First-principles data

Q: What does r²SCAN give for the (0001) surface of Nb19Ge5 (space group P-3)?
A: The E$_{surf}$ is 2.14 J/m².

Q: What does r²SCAN give for HfBi (space group #198)?
A: The magnetic moment is 0.00 μB per atom.

Task: estimate the r²SCAN result for LiBa4Ir3N6 (space group Im-3m).
Answer: ρ 7.16 g/cc, energy above the lowest-energy combination of other phases 73 meV atom⁻¹ and crystal binding energy relative to isolated atoms 4.86 eV/atom

Task: estimate the HSE06 result for TiGeO$_4$ (space group #65) (temperature: 300, grain: 20).
Answer: largest principal value of the lattice thermal conductivity tensor at room temperature (HSE06, phonon BTE) 27.16 W/mK, orientation-averaged phonon thermal conductivity at room temperature excluding phonon-isotope scattering (BTE with the HSE06 hybrid functional) 19.07 W/mK, 4-phonon scattering normalised by total scattering for heat-transporting modes at room temperature (phonon Boltzmann equation, HSE06 hybrid DFT) 6.9 %, phonon MFP at 50% of cumulative κ$_L$ at room temperature from the HSE06 Boltzmann transport equation 25.0 nm, κ$_{lat}$ (a axis, 300 K, HSE06 BTE) 15.71 W/mK and κ$_{ph}$,b (300 K, HSE06 BTE) 13.49 W/mK

Q: What does r²SCAN give for the (110) surface of L12 Fe3Pt (space group Pm-3m)?
A: The E$_{surf}$ is 2.15 J/m².

Task: estimate the r²SCAN result for the (010) surface of YMg5Al9C10 (space group Cm).
Answer: E$_{surf}$ 2.36 J/m²

Q: What does r²SCAN give for KInTe (space group #62)?
A: The magnetic moment is 0.00 μB per atom.

Task: estimate the r²SCAN result for Li$_3$Sn$_3$Ge$_2$ (space group #193).
Answer: ratio of the second-largest to the largest principal plasma energy 0.65, fraction of incident solar radiation absorbed by a flat surface 18 %, visible light transmittance of a film 10 nm thick 13 %, −Re(ε)/Im(ε) at a wavelength of 532 nm 1.56, reflectance R at λ = 532 nm 82 % and polarization contrast in reflectance at 532 nm 9 points

Task: estimate the ensemble Monte Carlo (on r2SCAN's valleys corrected by HSE06) result for Li2Cd3GeTe3Se3 (space group P1) (bands: hse06, direction: fastest, kelvin: 300, field: 100, length: 50).
Answer: peak drift velocity v$_p$ of electrons 0.94 10⁷ cm/s, E-field to attain 90% of max. electron velocity 60 kV/cm, electron velocity roll-off from the peak field E$_p$ to 2E_p 16 %, electron drift velocity at 100 kV/cm 0.93 10⁷ cm/s, ensemble-averaged electron energy at a field strength of 100 kV/cm 0.227 eV and average electron transit velocity for the first 50 nm traveled in a 100 kV/cm field 1.12 10⁷ cm/s

Task: estimate the G0W0@r2SCAN result for orthorhombic dicalcium silicide.
Answer: G0W0 onset of fast impact ionisation for electrons 3.3 eV, G0W0 onset of fast hole-initiated impact ionisation 2.4 eV, G0W0 electron lifetime at 15 eV above the CBM 0.24 fs and calculated G0W0 quasiparticle gap used in the ionisation rate calculation 0.90 eV
In the lab, it shows a band gap of 0.9 eV (298 K, from conductivity slope or optical absorption edge, not stated which).

Q: What does HSE06 give for SmYbHf$_2$Si$_8$C$_3$N$_{11}$ (space group #1) (remark: 4f levels left out)?
A: The calculated energy band gap is 2.16 eV.

Q: What does r2SCAN+rVV10 give for the (100) surface of (SF3)(BF4) (space group I222)?
A: The E$_{surf}$ is 0.06 J/m².

Q: What does r²SCAN give for Ga$_2$AlO$_4$ (space group #12)?
A: The ρ is 4.47 g/cc, the energy above the lowest-energy combination of other phases is 21 meV atom⁻¹ and the crystal binding energy relative to isolated atoms is 5.35 eV/atom.

Q: What does r²SCAN give for LiZrPdIn (space group F-43m) (temperature: 300)?
A: The lattice thermal conductivity κ$_L$ in the c direction at room temperature from the phonon BTE with the r2SCAN functional is 9.94 W/mK.

Q: What does HSE06 give for GaSiCN (space group #160) (temperature: 300, grain: 20)?
A: The lattice thermal conductivity along the c axis at room temperature (BTE, HSE06) is 138.68 W/mK.

Task: estimate the r2SCAN+rVV10 result for Pb$_7$Sb$_2$F$_{20}$ (space group #44).
Answer: min ω$_{opt}$(Γ) 24 cm-1, frequency of the highest optical mode at the Γ point (LO–TO splitting included) 526 cm-1 and out-of-plane ε$_0$ 20.23

Task: estimate the r²SCAN result for LiGaTi$_2$O$_6$ (space group #12).
Answer: ρ 4.39 g/cc and crystal binding energy relative to isolated atoms 5.84 eV/atom

Task: estimate the r2SCAN+rVV10 result for the CdGa$_6$As$_4$Se$_4$ (100) surface (space group #216).
Answer: E$_{surf}$ 0.73 J/m²

Task: estimate the r²SCAN result for CaMgAg5 (space group I-4m2).
Answer: minimum over directions of the r2SCAN phonon-limited resistivity ρ at room temperature 7.33 micro-ohm cm, resistivity anisotropy ρ$_{max}$/ρ$_{min}$ (r2SCAN) 1.01, ρ$_{ph}$(77 K) from Ziman's formula with r2SCAN 1.43 micro-ohm cm, r2SCAN phonon-limited TCR at room temperature 0.349 % per K, Drude mean free time of electrons at room temperature from the r2SCAN functional 19.3 fs and ħω_p (r²SCAN) 5.86 eV

Task: estimate the r2SCAN+U with independent particles and r2SCAN+U's gap result for Ti2O3 (space group Pbcn).
Answer: spread in the absorption edge across light polarizations 0.04 eV, IPA optical dielectric constant 6.39, optical absorption coefficient α at 589 nm 11.56 per μm and photovoltaic efficiency limit for an absorber thickness of 30 nm 12.1 %
Measurements on Ti2O3 (R-3c) find an electronic permittivity of 31.2 (in the basal plane, IR reflectance oscillator fit).

Q: What does r²SCAN give for Zr8Tc (space group R32)?
A: The E$_{form}$ is 0.02 eV/atom.

Q: What does r2SCAN+U give for Na4NiRuO6 (space group C2)?
A: The calculated direct band gap is 0.58 eV and the calculated E$_g$^SOC is 0.53 eV.

Q: What does r²SCAN give for the lanthanum indate (2$\bar{1}$$\bar{1}$3) surface (space group #148) (remark: perhaps lowered by a distortion)?
A: The E$_{surf}$ is 0.93 J/m².

Q: What does r²SCAN give for ScAsS (space group Pnma)?
A: The magnetic moment is 0.00 μB per atom.

Q: What does r2SCAN+rVV10 give for HfRhBi (space group F-43m)?
A: The ρ is 12.69 g/cc, the energy above the lowest-energy combination of other phases is -112 meV atom⁻¹ and the crystal binding energy relative to isolated atoms is 5.76 eV/atom.

Task: estimate the r²SCAN result for In$_7$GeO$_{12}$ (space group #148).
Answer: r2SCAN square-wire resistivity ρ (w = 8 nm, T = 300 K) 72.9 micro-ohm cm

Q: What does r2SCAN+rVV10 give for Ba$_2$Sn$_4$Te$_5$S (space group #164)?
A: The B$_0$ is 43 GPa.

Task: estimate the r²SCAN result for Ni$_2$GaAl (space group #187).
Answer: ρ 6.43 g/cc, energy above the lowest-energy combination of other phases 83 meV atom⁻¹, crystal binding energy relative to isolated atoms 4.38 eV/atom and Fermi-level density of states 0.36 per eV per atom

Task: estimate the r²SCAN result for Sr$_2$AlSiBO$_7$ (space group #4).
Answer: ε(0) 7.8

Task: estimate the r²SCAN result for Mg$_6$Zr$_2$Zn (space group #139) (spin-orbit: if heavy).
Answer: Allen-Dynes logarithmic average frequency ω$_{ln}$ (r2SCAN, any SOC correction included) 11.8 meV, London magnetic penetration depth of the defect-free crystal (r2SCAN plus any SOC correction) 60 nm, coherence length ξ of the defect-free superconductor from r2SCAN, with any correction for spin-orbit interaction 338 nm, relative spread of the superconducting gap over the Fermi surface (r2SCAN, with any SOC correction) 81 % and λ × mean-squared phonon energy from r2SCAN (SOC correction included, if any) 145 meV²

Q: What does HSE06 give for Ba3(AsO4)2 (space group R-3m)?
A: The magnetic moment is 0.00 μB per atom.

Task: estimate the HSE06 result for MgBe2Cl6 (space group I-42d).
Answer: calculated energy band gap 7.35 eV